{"formula": "ordered BaAl1.5In0.5Se2Te2", "sg": "Pm, no. 6", "xc": "WC", "remark": "doubtful: it includes the strain energy of another functional's geometry", "alloy formation enthalpy from the Cccm parent compounds BaAl2Se2Te2 and BaIn2Se2Te2 [meV per atom]": 4.657}
{"formula": "ordered BaAl0.5In1.5Se2Te2", "sg": "Pm, no. 6", "xc": "WC", "remark": "doubtful: it includes the strain energy of another functional's geometry", "alloy formation enthalpy from the Cccm parent compounds BaAl2Se2Te2 and BaIn2Se2Te2 [meV per atom]": 4.379}